Relaxed structures from a DFT study of interstitial H in amorphous SnO2

They can include metastable forms and reference structures, such as a clean host or a free molecule. Learned potentials proposed many of the starting structures, and made any amorphous part.

A periodic cell (HO104Sn52, charge -1), relaxed in r2SCAN:
157
Lattice="12.5653 0 0 0 12.5653 0 0 0 12.5653" pbc="T T T"
O 7.365 5.574 0.039
Sn 4.61 8.121 0.02
Sn 4.657 12.043 0.04
O 12.547 0.963 0.108
O 9.076 8.079 0.138
O 12.058 8.318 0.089
O 10.859 10.578 0.148
O 6.501 8.844 0.266
Sn 8.209 2.323 0.365
Sn 1.069 7.091 0.46
Sn 1.971 1.393 0.611
O 3.833 10.098 0.584
O 1.877 3.424 0.847
Sn 0.151 10.174 0.942
O 9.784 0.807 1.009
O 8.335 10.893 0.989
Sn 10.494 4.731 1.231
O 3.858 1.287 1.262
O 12.357 5.793 1.545
O 2.44 5.885 1.479
O 7.054 1.234 1.592
Sn 7.967 8.867 1.666
O 11.758 3.359 1.837
O 8.611 3.801 1.761
O 1.358 8.756 1.779
Sn 11.508 1.392 1.866
O 5.358 11.84 1.917
O 5.485 4.879 2.035
O 4.297 7.966 2.077
Sn 7.416 5.375 2.177
O 2.121 11.285 2.35
O 0.945 1.185 2.4
Sn 1.098 4.523 2.366
O 9.589 6.128 2.374
Sn 7.422 12.008 2.36
Sn 3.123 9.566 2.538
O 11.993 11.259 2.594
Sn 4.067 6.071 2.712
O 9.787 8.956 2.724
O 7.177 7.309 2.759
Sn 4.783 0.911 2.962
O 7.089 10.074 3.061
O 9.149 12.037 3.481
O 11.214 1.6 3.849
O 5.538 2.441 3.839
Sn 10.407 7.264 3.83
Sn 10.506 10.568 3.773
Sn 1.438 12.457 3.791
O 12.342 7.127 3.875
O 0.948 3.438 3.994
O 2.429 5.6 3.963
O 7.598 5.105 4.235
O 4.201 10.374 4.247
O 6.39 12.421 4.173
O 3.237 0.687 4.274
O 8.312 2.25 4.298
O 2.448 8.543 4.297
H 4.443 3.641 4.535
O 4.945 6.255 4.531
O 10.524 4.634 4.616
Sn 9.66 0.889 4.883
Sn 6.235 10.304 4.854
Sn 6.829 6.808 5.031
Sn 1.335 7.002 5.108
O 10.821 9.117 5.101
O 1.05 10.966 5.119
O 8.92 7.295 5.213
Sn 12.097 3.623 5.311
O 10.922 11.889 5.335
Sn 6.588 1.624 5.357
Sn 8.812 3.989 5.42
O 1.065 0.939 5.691
Sn 3.851 4.762 5.696
O 6.189 8.524 5.666
Sn 2.758 9.979 5.734
O 8.192 10.344 5.759
O 0.265 5.518 6.05
O 10.08 2.411 6.279
O 7.075 3.348 6.296
O 8.177 0.555 6.378
Sn 3.113 1.222 6.364
O 5.055 1.382 6.532
O 2.823 6.348 6.478
Sn 9.373 8.838 6.529
Sn 12.514 12.088 6.549
O 1.352 8.558 6.648
O 5.909 11.256 6.585
O 2.734 3.219 6.661
O 3.121 11.738 6.881
O 6.573 6.137 6.962
O 12.434 3.191 7.189
O 3.897 9.28 7.248
O 8.951 4.847 7.298
O 4.753 4.599 7.524
O 10.969 7.747 7.49
Sn 7.726 11.464 7.571
O 12.245 10.558 7.735
O 11.246 0.365 7.859
O 8.355 7.718 7.934
Sn 0.511 4.916 7.97
O 9.392 10.25 7.963
Sn 9.606 1.69 8.128
Sn 6.813 4.185 8.08
Sn 2.872 7.656 8.064
Sn 4.718 10.977 8.172
Sn 0.045 8.65 8.367
O 3.174 1.459 8.486
Sn 9.772 6.34 8.453
O 1.022 6.803 8.553
Sn 6.378 7.429 8.551
Sn 3.682 3.411 8.687
O 6.378 9.705 8.78
O 6.252 12.338 8.841
O 7.96 2.528 8.882
O 8.934 12.502 8.887
O 11.396 5.237 9.02
O 4.474 7.145 8.998
O 5.572 2.837 9.135
Sn 10.704 11.303 9.056
O 1.872 4.173 9.213
O 1.875 9.045 9.274
O 0.863 0.302 9.642
O 10.735 2.414 9.598
O 6.461 5.441 9.624
O 3.454 11.232 9.729
O 11.548 9.61 9.885
O 8.954 5.126 9.953
Sn 6.551 1.375 10.147
Sn 2.797 0.527 10.192
O 9.954 7.512 10.219
O 7.153 7.764 10.451
Sn 10.655 4.19 10.642
Sn 12.202 1.41 10.689
O 3.874 4.097 10.746
O 10.85 12.417 10.743
O 4.67 9.186 10.86
Sn 6.771 9.715 10.898
O 8.87 10.314 10.88
O 4.748 0.895 11.028
Sn 2.635 9.762 11.023
O 12.463 3.399 11.133
O 2.086 2.115 11.24
O 8.133 0.872 11.447
Sn 1.88 4.152 11.355
Sn 5.699 4.783 11.412
Sn 8.585 6.57 11.399
O 0.995 5.857 11.486
Sn 10.514 8.954 11.508
O 6.293 11.456 11.65
O 6.68 3.018 11.69
O 0.979 10.505 11.765
O 2.609 8.005 12.015
O 10.414 5.695 12.069
Sn 9.38 11.914 12.112
O 2.693 12.317 12.112
O 9.924 3.159 12.233
O 4.706 6.203 12.29

A periodic cell (HO104Sn52, charge -1), relaxed in HSE06:
157
Lattice="12.5653 0 0 0 12.5653 0 0 0 12.5653" pbc="T T T"
O 7.358 5.58 0.038
Sn 4.658 12.014 0.039
O 12.559 0.989 0.087
Sn 4.594 8.116 0.051
O 9.075 8.081 0.137
O 12.059 8.301 0.054
O 10.854 10.566 0.103
Sn 8.217 2.324 0.337
O 6.494 8.82 0.266
Sn 1.073 7.08 0.467
Sn 1.976 1.387 0.608
O 3.852 10.088 0.641
O 1.861 3.413 0.842
Sn 0.118 10.122 0.927
O 9.813 0.793 0.953
O 8.337 10.897 0.988
Sn 10.485 4.748 1.249
O 3.837 1.281 1.286
O 2.435 5.869 1.51
O 7.128 1.242 1.593
O 12.36 5.804 1.555
O 8.609 3.832 1.723
Sn 7.958 8.873 1.659
Sn 11.506 1.406 1.822
O 11.749 3.37 1.811
O 1.346 8.745 1.778
O 5.384 11.888 1.894
O 5.481 4.917 2.053
O 4.262 7.945 2.097
Sn 7.409 5.381 2.182
Sn 1.084 4.516 2.34
O 0.933 1.149 2.38
O 9.61 6.126 2.407
O 2.146 11.285 2.406
Sn 7.427 12.014 2.355
Sn 3.104 9.56 2.55
O 11.985 11.163 2.57
O 7.199 7.308 2.746
O 9.766 8.965 2.729
Sn 4.053 6.066 2.753
Sn 4.771 0.906 2.97
O 7.078 10.084 3.045
O 9.139 12.027 3.484
O 11.194 1.532 3.772
O 5.551 2.426 3.813
Sn 10.388 7.305 3.836
Sn 10.499 10.575 3.766
Sn 1.462 12.479 3.806
O 12.308 7.118 3.935
O 0.906 3.468 3.977
O 2.419 5.629 3.992
O 7.62 5.119 4.242
O 6.383 12.417 4.162
O 3.245 0.703 4.289
O 8.326 2.277 4.3
O 2.426 8.57 4.309
O 4.209 10.356 4.257
H 4.357 3.685 4.521
O 4.954 6.232 4.557
O 10.527 4.621 4.651
Sn 6.239 10.304 4.842
Sn 9.663 0.902 4.854
Sn 6.832 6.794 5.053
Sn 1.337 7.029 5.115
O 10.782 9.135 5.1
O 1.066 10.99 5.128
O 8.918 7.303 5.225
Sn 6.593 1.639 5.326
Sn 12.139 3.737 5.349
O 10.919 11.902 5.323
Sn 8.818 3.986 5.434
O 6.197 8.52 5.62
O 1.089 0.926 5.709
Sn 3.836 4.774 5.716
Sn 2.768 9.999 5.735
O 8.185 10.338 5.759
O 0.292 5.557 6.098
O 8.16 0.554 6.316
O 10.075 2.392 6.282
O 7.083 3.35 6.293
Sn 3.138 1.214 6.381
O 5.075 1.368 6.505
O 2.822 6.365 6.487
Sn 9.354 8.84 6.54
Sn 12.502 12.093 6.529
O 5.922 11.212 6.598
O 2.756 3.203 6.671
O 1.348 8.565 6.652
O 3.158 11.739 6.881
O 6.577 6.144 6.98
O 12.432 3.243 7.202
O 3.877 9.284 7.247
O 8.951 4.854 7.305
O 4.76 4.583 7.515
O 10.952 7.759 7.509
Sn 7.739 11.506 7.521
O 12.242 10.569 7.723
O 11.276 0.373 7.863
O 8.348 7.716 7.943
Sn 0.507 4.945 8.021
O 9.369 10.265 7.957
Sn 9.627 1.71 8.125
Sn 6.816 4.174 8.075
Sn 2.864 7.669 8.061
Sn 4.736 10.948 8.183
Sn 0.038 8.665 8.353
O 3.189 1.462 8.501
Sn 9.759 6.345 8.466
O 1.016 6.827 8.563
Sn 6.369 7.414 8.573
Sn 3.694 3.409 8.687
O 6.319 9.647 8.816
O 6.279 12.309 8.838
O 8.953 12.522 8.827
O 7.964 2.521 8.862
O 11.385 5.249 9.039
O 4.463 7.147 8.979
Sn 10.702 11.309 9.029
O 5.58 2.822 9.117
O 1.896 4.192 9.21
O 1.864 9.045 9.274
O 10.734 2.418 9.601
O 6.46 5.423 9.615
O 0.885 0.32 9.674
O 3.458 11.224 9.725
O 11.524 9.613 9.86
O 8.964 5.132 9.969
Sn 6.552 1.368 10.129
Sn 2.819 0.523 10.2
O 9.948 7.502 10.231
O 7.156 7.744 10.457
Sn 12.189 1.401 10.68
O 3.889 4.098 10.734
Sn 10.659 4.188 10.653
O 10.831 12.413 10.716
O 4.637 9.18 10.901
Sn 6.753 9.686 10.902
O 8.841 10.302 10.883
O 4.772 0.866 11.024
Sn 2.625 9.742 11.014
O 12.48 3.386 11.089
O 2.139 2.116 11.255
Sn 1.899 4.13 11.349
O 8.113 0.859 11.431
Sn 5.706 4.79 11.406
Sn 8.587 6.566 11.414
O 1.027 5.828 11.516
Sn 10.498 8.954 11.487
O 6.686 3.027 11.679
O 6.274 11.412 11.656
O 1.009 10.501 11.801
O 2.599 8.01 12.04
O 10.406 5.676 12.082
Sn 9.365 11.901 12.093
O 2.716 12.316 12.114
O 9.927 3.15 12.223
O 4.715 6.212 12.265

A periodic cell (HO104Sn52, charge +1), relaxed in r2SCAN:
157
Lattice="12.5653 0 0 0 12.5653 0 0 0 12.5653" pbc="T T T"
Sn 4.621 12.067 0.02
O 8.998 8.003 0.125
O 11.995 8.303 0.051
O 10.771 10.533 0.09
O 7.365 5.579 0.175
Sn 4.506 8.248 0.159
O 6.443 8.814 0.273
Sn 8.24 2.222 0.394
O 4.698 6.307 0.461
Sn 0.995 7.099 0.47
Sn 1.978 1.41 0.55
O 3.73 10.146 0.584
O 1.829 3.444 0.828
O 9.749 0.742 0.94
Sn 0.066 10.161 0.907
O 8.273 10.85 0.961
O 3.886 1.374 1.196
Sn 10.474 4.686 1.158
O 12.245 5.782 1.496
O 2.28 5.889 1.599
O 7.042 1.228 1.679
Sn 7.919 8.81 1.663
Sn 11.507 1.316 1.758
O 11.725 3.302 1.761
O 8.68 3.711 1.763
O 1.255 8.755 1.793
O 5.59 4.537 1.949
O 5.302 11.873 1.9
O 4.207 8.059 2.24
O 0.952 1.196 2.309
Sn 0.938 4.473 2.331
Sn 7.554 5.288 2.286
O 2.009 11.303 2.341
Sn 7.372 11.948 2.349
O 9.589 6.048 2.398
Sn 4.087 6.047 2.537
O 11.894 11.237 2.511
Sn 2.981 9.603 2.614
O 9.739 8.884 2.715
O 7.091 7.204 2.759
Sn 4.812 1.009 2.909
O 7.004 10.021 3.021
O 9.087 11.952 3.486
O 11.255 1.362 3.716
Sn 10.48 10.522 3.743
Sn 10.429 7.216 3.837
Sn 1.411 12.534 3.784
O 12.36 6.938 3.906
O 5.407 2.506 3.976
O 0.8 3.449 3.962
O 2.555 5.562 4.047
O 3.258 0.649 4.2
O 6.366 12.411 4.154
O 8.355 2.218 4.273
O 7.669 5.048 4.282
O 5.069 5.795 4.344
O 2.355 8.578 4.348
O 4.103 10.42 4.27
Sn 9.699 0.837 4.81
O 10.62 4.663 4.758
Sn 6.138 10.261 4.807
Sn 6.815 6.771 4.987
Sn 1.359 6.994 5.137
O 10.825 9.046 5.056
O 1.019 10.997 5.099
O 8.888 7.265 5.182
Sn 6.604 1.597 5.316
Sn 8.902 3.924 5.423
O 5.902 8.419 5.403
O 10.873 11.809 5.362
Sn 12.238 3.72 5.505
Sn 3.789 4.827 5.633
O 1.058 0.964 5.679
O 8.098 10.222 5.728
O 2.765 3.169 5.816
Sn 2.71 10.019 5.772
Sn 3.221 1.277 6.229
O 10.188 2.373 6.247
O 0.395 5.531 6.219
O 7.155 3.276 6.269
O 8.239 0.532 6.369
O 2.901 6.463 6.49
Sn 9.355 8.792 6.492
Sn 12.504 12.097 6.528
O 5.158 1.231 6.564
O 5.893 11.153 6.583
O 1.299 8.568 6.691
O 6.431 6.174 6.886
O 3.114 11.766 6.874
O 4.734 4.342 7.327
O 8.891 4.817 7.304
O 3.863 9.271 7.296
O 0.079 3.198 7.361
O 10.928 7.722 7.476
Sn 7.706 11.431 7.506
O 12.216 10.567 7.735
O 11.239 0.351 7.866
O 8.298 7.67 7.891
O 9.349 10.208 7.911
Sn 9.555 1.593 8.047
Sn 6.908 4.09 8.033
Sn 2.776 7.732 8.094
Sn 0.597 4.941 8.178
Sn 4.681 10.997 8.169
O 3.307 1.578 8.356
Sn 9.727 6.333 8.445
Sn 12.544 8.666 8.374
H 4.199 2.024 8.452
Sn 6.332 7.38 8.529
O 0.973 6.856 8.657
O 7.895 2.433 8.848
O 6.252 9.562 8.787
O 6.243 12.282 8.833
O 8.896 12.436 8.869
O 11.34 5.218 9.009
O 4.295 6.846 8.991
Sn 10.656 11.259 9.014
O 5.447 2.906 9.196
Sn 4.287 4.708 9.239
O 2.237 4.446 9.282
O 1.824 9.11 9.297
O 6.278 5.388 9.436
O 0.939 0.434 9.534
O 10.612 2.363 9.552
O 3.452 11.283 9.746
O 8.828 5.08 9.908
O 11.461 9.568 9.871
Sn 2.852 0.649 10.105
Sn 6.513 1.387 10.117
O 9.845 7.472 10.197
O 7.029 7.651 10.46
Sn 12.138 1.375 10.566
Sn 10.57 4.134 10.577
O 10.825 12.365 10.7
O 8.767 10.24 10.848
O 12.489 3.393 10.864
O 4.585 9.081 10.867
Sn 6.684 9.64 10.887
O 4.758 0.921 11.002
Sn 2.584 9.808 11.048
O 2.248 2.214 11.227
O 3.972 4.457 11.234
O 8.058 0.835 11.428
Sn 1.827 4.158 11.381
Sn 8.486 6.505 11.374
O 0.928 5.849 11.505
Sn 10.424 8.898 11.489
O 6.204 11.392 11.618
O 0.919 10.549 11.762
O 6.655 2.994 11.875
O 10.325 5.641 12
O 2.552 8.005 12.046
O 2.681 12.365 12.038
Sn 9.303 11.849 12.051
O 9.93 3.095 12.185
Sn 5.585 4.584 12.448
O 12.551 1.02 12.552

A periodic cell (HO104Sn52, charge +1), relaxed in HSE06:
157
Lattice="12.5653 0 0 0 12.5653 0 0 0 12.5653" pbc="T T T"
O 11.997 8.288 0.027
O 10.774 10.526 0.049
Sn 4.621 12.04 0.015
O 8.999 8.01 0.122
O 7.354 5.602 0.18
Sn 4.494 8.249 0.196
O 6.437 8.797 0.277
Sn 8.242 2.227 0.373
Sn 1.979 1.389 0.543
O 4.672 6.307 0.48
Sn 0.998 7.086 0.483
O 3.744 10.138 0.642
O 1.821 3.418 0.806
O 9.777 0.739 0.892
Sn 0.04 10.117 0.9
O 8.282 10.857 0.956
O 3.861 1.342 1.217
Sn 10.462 4.699 1.17
O 12.241 5.782 1.503
O 2.27 5.858 1.634
O 7.111 1.227 1.678
Sn 11.506 1.32 1.736
O 11.714 3.303 1.735
O 8.676 3.738 1.735
Sn 7.917 8.818 1.657
O 1.243 8.741 1.796
O 5.34 11.903 1.87
O 5.596 4.57 1.96
O 0.941 1.167 2.3
Sn 0.916 4.44 2.275
Sn 7.557 5.297 2.296
O 4.174 8.042 2.262
Sn 7.391 11.956 2.344
O 9.602 6.046 2.425
O 2.01 11.295 2.381
O 11.878 11.171 2.492
Sn 4.075 6.044 2.564
Sn 2.964 9.597 2.627
O 9.727 8.897 2.717
O 7.118 7.209 2.754
Sn 4.801 0.979 2.912
O 7.014 10.037 3.008
O 9.09 11.959 3.49
O 11.231 1.356 3.677
Sn 10.471 10.533 3.742
Sn 10.41 7.258 3.837
Sn 1.433 12.542 3.795
O 5.438 2.475 3.928
O 0.805 3.503 3.946
O 12.324 6.961 3.959
O 2.579 5.621 4.092
O 6.363 12.401 4.14
O 3.267 0.651 4.208
O 8.365 2.24 4.283
O 7.69 5.065 4.29
O 5.082 5.773 4.349
O 4.103 10.413 4.27
O 2.329 8.609 4.362
Sn 9.699 0.855 4.802
O 10.614 4.636 4.795
Sn 6.141 10.268 4.79
Sn 6.815 6.777 4.986
Sn 1.361 7.019 5.139
O 10.786 9.074 5.06
O 1.034 11.015 5.113
O 8.887 7.277 5.187
Sn 6.612 1.601 5.289
O 5.894 8.424 5.324
O 10.883 11.838 5.343
Sn 8.893 3.924 5.447
Sn 12.271 3.799 5.492
O 1.08 0.949 5.684
Sn 3.79 4.86 5.654
O 8.091 10.211 5.728
O 2.822 3.17 5.791
Sn 2.72 10.036 5.775
Sn 3.241 1.28 6.232
O 0.412 5.569 6.234
O 8.214 0.522 6.317
O 10.146 2.356 6.272
O 7.138 3.281 6.263
O 5.172 1.225 6.53
O 2.895 6.478 6.512
Sn 9.34 8.79 6.504
Sn 12.498 12.101 6.515
O 5.903 11.108 6.592
O 1.297 8.573 6.7
O 6.409 6.223 6.875
O 3.148 11.767 6.869
O 0.088 3.241 7.329
O 4.732 4.365 7.344
O 8.862 4.823 7.32
O 3.841 9.274 7.298
O 10.912 7.729 7.493
Sn 7.714 11.457 7.461
O 12.216 10.575 7.726
O 11.256 0.352 7.866
O 8.299 7.664 7.903
O 9.333 10.222 7.902
Sn 6.896 4.06 8.036
Sn 9.574 1.603 8.062
Sn 2.771 7.736 8.1
Sn 0.595 4.96 8.189
Sn 4.691 10.975 8.172
O 3.322 1.559 8.358
Sn 12.539 8.673 8.359
H 4.195 2.027 8.466
Sn 9.718 6.33 8.458
Sn 6.332 7.37 8.536
O 0.964 6.867 8.66
O 7.894 2.416 8.837
O 6.197 9.511 8.82
O 6.256 12.261 8.818
O 8.906 12.445 8.821
O 11.335 5.213 9.01
O 4.289 6.848 8.994
Sn 10.656 11.261 8.991
O 5.456 2.903 9.197
Sn 4.295 4.726 9.247
O 2.239 4.459 9.28
O 1.815 9.095 9.306
O 6.286 5.385 9.405
O 0.949 0.445 9.561
O 10.624 2.369 9.559
O 3.45 11.268 9.736
O 11.443 9.568 9.847
O 8.847 5.084 9.927
Sn 2.863 0.632 10.106
Sn 6.51 1.364 10.097
O 9.847 7.46 10.21
O 7.036 7.635 10.463
Sn 12.134 1.368 10.567
Sn 10.581 4.136 10.588
O 10.807 12.367 10.674
O 12.498 3.382 10.856
O 4.558 9.077 10.913
Sn 6.671 9.611 10.893
O 8.745 10.231 10.853
O 4.772 0.891 10.992
Sn 2.576 9.784 11.046
O 2.283 2.202 11.229
O 3.991 4.465 11.231
O 8.04 0.829 11.416
Sn 1.841 4.133 11.366
Sn 8.491 6.503 11.386
O 0.963 5.821 11.542
Sn 10.417 8.897 11.473
O 6.183 11.354 11.611
O 0.949 10.539 11.8
O 6.646 3.011 11.904
O 10.321 5.629 12.012
Sn 9.296 11.841 12.036
O 2.7 12.357 12.033
O 2.542 8.011 12.079
O 9.922 3.099 12.177
O 12.559 1.03 12.543
Sn 5.587 4.6 12.471

A periodic cell (HO104Sn52, charge +1), relaxed in r2SCAN:
157
Lattice="12.5653 0 0 0 12.5653 0 0 0 12.5653" pbc="T T T"
O 7.388 5.66 0.034
O 12.037 8.426 0.044
O 0.024 1.018 0.137
O 4.634 6.205 0.072
Sn 4.545 8.226 0.093
O 9.03 8.155 0.143
Sn 4.609 12.096 0.073
O 6.456 8.899 0.24
O 10.85 10.66 0.184
Sn 8.224 2.362 0.425
Sn 0.983 7.174 0.452
Sn 2.003 1.523 0.586
O 1.912 3.564 0.71
O 3.839 10.135 0.673
Sn 0.197 10.329 0.925
O 8.247 10.997 1.028
O 9.785 0.87 1.064
O 3.885 1.489 1.239
Sn 10.579 4.752 1.213
O 12.337 5.801 1.455
O 2.279 6.189 1.724
Sn 7.877 8.952 1.668
O 7.021 1.419 1.757
O 8.748 3.833 1.768
O 5.77 4.644 1.828
O 1.247 8.815 1.772
Sn 11.555 1.382 1.918
O 11.871 3.377 1.881
O 5.311 12.046 1.935
O 4.31 7.923 2.125
Sn 7.573 5.428 2.184
Sn 1.173 4.55 2.276
Sn 4.234 5.839 2.263
O 9.586 6.189 2.314
O 1.987 11.234 2.276
Sn 7.336 12.111 2.421
O 1.038 1.359 2.459
Sn 3.027 9.469 2.56
O 11.907 11.506 2.552
O 7.139 7.335 2.726
O 9.686 9.069 2.705
Sn 4.847 1.246 2.946
O 6.965 10.161 3.083
O 3.141 4.33 3.171
O 9.073 12.131 3.523
Sn 10.459 10.673 3.733
Sn 1.505 12.472 3.746
Sn 10.235 7.378 3.814
O 12.172 7.361 3.791
O 11.227 1.767 3.89
O 6.297 0.08 4.178
O 3.334 0.596 4.219
O 5.285 2.718 4.193
O 0.785 4.775 4.195
O 4.085 10.304 4.231
O 8.246 2.33 4.349
O 7.543 5.115 4.255
O 4.86 5.933 4.348
O 2.321 8.416 4.304
O 10.383 4.698 4.544
Sn 9.661 1 4.878
Sn 6.102 10.235 4.869
O 1 10.932 5.04
Sn 6.654 6.694 5.106
Sn 0.986 6.992 5.131
O 10.668 9.213 5.087
Sn 3.633 4.506 5.155
O 8.777 7.337 5.221
Sn 11.984 3.881 5.34
O 10.877 11.962 5.304
Sn 6.567 1.705 5.447
Sn 8.755 4.036 5.463
O 1.058 0.873 5.62
O 5.961 8.417 5.618
O 2.528 3.017 5.746
Sn 2.647 9.929 5.689
O 8.013 10.324 5.788
O 2.561 6.114 6.184
Sn 3.117 1.193 6.274
O 10.085 2.509 6.308
O 12.307 5.806 6.285
O 8.192 0.613 6.407
O 7.144 3.359 6.508
Sn 9.262 8.88 6.53
O 5.809 11.307 6.538
Sn 12.484 12.079 6.493
O 1.254 8.523 6.635
O 5.039 1.516 6.668
H 4.891 3.189 6.883
O 3.068 11.748 6.873
O 0.049 3.272 7.088
O 4.535 4.115 7.082
O 6.455 6.027 7.072
O 3.812 9.257 7.187
O 8.999 4.932 7.323
O 10.9 7.888 7.527
Sn 7.671 11.523 7.543
O 12.202 10.587 7.716
O 11.227 0.372 7.827
Sn 2.774 7.599 7.898
O 8.26 7.721 7.925
O 9.316 10.307 7.946
Sn 0.457 4.995 8.002
Sn 9.627 1.675 8.117
Sn 4.646 10.961 8.133
Sn 7.18 4.263 8.334
O 3.082 1.698 8.425
Sn 0.004 8.717 8.399
Sn 9.788 6.46 8.464
O 0.994 6.844 8.581
Sn 6.274 7.418 8.59
O 4.336 6.948 8.801
O 6.248 9.672 8.758
O 6.228 12.347 8.822
Sn 3.816 3.528 8.916
O 8.895 12.534 8.909
O 8.084 2.544 9.062
O 5.693 2.927 9.102
O 1.974 4.319 9.141
O 11.352 5.285 9.068
Sn 10.655 11.346 9.053
O 1.87 9.073 9.188
O 10.808 2.458 9.514
O 0.857 0.34 9.634
O 6.287 5.455 9.732
O 3.439 11.283 9.719
O 8.844 5.184 9.883
O 11.506 9.685 9.902
Sn 2.791 0.604 10.127
Sn 6.56 1.37 10.177
O 9.928 7.58 10.224
O 7.095 7.797 10.448
Sn 10.572 4.18 10.61
Sn 12.205 1.444 10.702
O 10.819 12.483 10.748
O 4.615 9.137 10.842
O 3.895 4.21 10.861
Sn 2.591 9.755 10.936
Sn 6.716 9.757 10.879
O 8.825 10.373 10.914
O 4.719 0.992 10.973
O 12.436 3.462 11.097
O 2.078 2.199 11.169
Sn 1.803 4.231 11.286
O 1.012 5.968 11.445
Sn 8.571 6.652 11.393
O 8.067 0.874 11.549
Sn 10.473 9.04 11.536
O 6.178 11.499 11.589
O 6.703 3.049 11.732
Sn 5.72 4.813 11.654
O 1.002 10.591 11.719
O 10.338 5.679 12.025
O 2.571 8.069 12.043
O 2.695 12.434 12.115
O 9.953 3.117 12.199
Sn 9.372 11.97 12.162

A periodic cell (HO104Sn52, charge +1), relaxed in HSE06:
157
Lattice="12.5653 0 0 0 12.5653 0 0 0 12.5653" pbc="T T T"
O 7.392 5.656 0.029
O 12.031 8.407 0.035
O 0.02 1.063 0.098
O 4.67 6.212 0.067
Sn 4.535 8.221 0.102
O 9.032 8.153 0.143
O 10.842 10.65 0.145
Sn 4.614 12.076 0.056
O 6.448 8.885 0.232
Sn 8.243 2.357 0.391
Sn 1.002 7.167 0.436
Sn 1.999 1.504 0.577
O 1.877 3.54 0.734
O 3.846 10.125 0.698
Sn 0.157 10.254 0.94
O 9.807 0.844 1.006
O 8.243 10.988 1.017
Sn 10.593 4.791 1.248
O 3.85 1.457 1.265
O 12.359 5.823 1.47
O 7.099 1.393 1.715
O 8.759 3.861 1.72
O 2.312 6.16 1.666
Sn 7.867 8.954 1.656
Sn 11.536 1.438 1.844
O 1.266 8.782 1.763
O 11.867 3.414 1.906
O 5.78 4.68 1.862
O 5.332 12.06 1.898
O 4.29 7.913 2.131
Sn 7.583 5.431 2.191
Sn 1.189 4.579 2.283
Sn 4.248 5.846 2.281
O 2.002 11.209 2.329
O 0.997 1.289 2.416
O 9.605 6.181 2.364
Sn 7.342 12.106 2.408
Sn 3.024 9.47 2.567
O 11.922 11.329 2.562
O 7.168 7.333 2.696
O 9.658 9.069 2.716
Sn 4.798 1.174 2.962
O 6.953 10.16 3.068
O 3.131 4.387 3.208
O 9.059 12.096 3.522
Sn 10.444 10.66 3.741
Sn 1.466 12.459 3.747
O 11.186 1.632 3.783
Sn 10.205 7.418 3.83
O 12.133 7.347 3.853
O 5.307 2.66 4.115
O 6.29 0.06 4.156
O 3.291 0.577 4.226
O 0.804 4.826 4.202
O 4.108 10.283 4.239
O 8.256 2.34 4.342
O 7.58 5.129 4.267
O 2.296 8.467 4.322
O 4.87 5.919 4.382
O 10.4 4.665 4.587
Sn 9.648 0.987 4.841
Sn 6.118 10.21 4.861
Sn 6.655 6.661 5.145
O 10.63 9.212 5.098
O 1.006 10.948 5.075
Sn 3.56 4.584 5.195
Sn 0.981 7.08 5.163
O 8.775 7.334 5.245
O 10.855 11.954 5.312
Sn 6.558 1.71 5.399
Sn 12.033 4.036 5.412
Sn 8.764 4.01 5.473
O 1.051 0.866 5.629
O 5.98 8.396 5.594
O 2.534 3.026 5.728
Sn 2.671 9.977 5.692
O 8.011 10.304 5.787
O 2.554 6.176 6.179
O 8.156 0.604 6.34
Sn 3.113 1.204 6.262
O 10.076 2.469 6.3
O 12.355 5.87 6.343
O 7.133 3.361 6.484
O 5.821 11.264 6.54
Sn 12.459 12.088 6.486
O 5.029 1.539 6.618
Sn 9.245 8.87 6.551
O 1.256 8.559 6.661
H 4.86 3.214 6.86
O 3.105 11.767 6.866
O 0.048 3.347 7.123
O 4.499 4.126 7.088
O 6.462 6.02 7.095
O 3.797 9.28 7.192
O 8.995 4.921 7.336
Sn 7.676 11.552 7.494
O 10.884 7.893 7.561
O 12.186 10.6 7.715
O 11.248 0.38 7.844
Sn 2.77 7.655 7.929
O 8.255 7.708 7.939
O 9.288 10.312 7.943
Sn 9.645 1.689 8.11
Sn 0.466 5.037 8.082
Sn 4.666 10.961 8.142
Sn 7.172 4.247 8.311
O 3.096 1.707 8.43
Sn 12.558 8.742 8.404
Sn 9.774 6.456 8.486
O 1.003 6.884 8.604
Sn 6.274 7.406 8.613
O 4.337 6.969 8.778
O 6.207 9.632 8.788
O 6.245 12.334 8.803
O 8.903 12.55 8.843
Sn 3.822 3.525 8.925
O 8.076 2.537 9.021
Sn 10.636 11.347 9.032
O 5.694 2.925 9.091
O 11.346 5.302 9.094
O 1.994 4.335 9.158
O 1.853 9.1 9.208
O 10.79 2.468 9.52
O 0.879 0.374 9.661
O 6.305 5.444 9.715
O 3.438 11.29 9.706
O 8.868 5.184 9.909
O 11.479 9.689 9.89
Sn 2.81 0.614 10.128
Sn 6.566 1.371 10.155
O 9.928 7.569 10.244
O 7.099 7.783 10.455
Sn 10.588 4.181 10.633
Sn 12.175 1.438 10.679
O 10.796 12.477 10.719
O 3.915 4.227 10.853
O 4.592 9.149 10.869
Sn 6.702 9.735 10.879
O 8.801 10.36 10.91
O 4.745 0.972 10.959
O 12.466 3.446 11.04
Sn 2.586 9.77 10.952
O 2.156 2.211 11.194
Sn 1.826 4.21 11.307
Sn 8.578 6.646 11.408
O 8.065 0.869 11.509
O 1.029 5.935 11.461
Sn 10.462 9.04 11.528
Sn 5.739 4.825 11.634
O 6.168 11.469 11.584
O 6.717 3.063 11.72
O 1.016 10.578 11.778
O 2.57 8.072 12.031
O 10.338 5.66 12.051
Sn 9.353 11.953 12.141
O 2.716 12.428 12.098
O 9.982 3.088 12.189
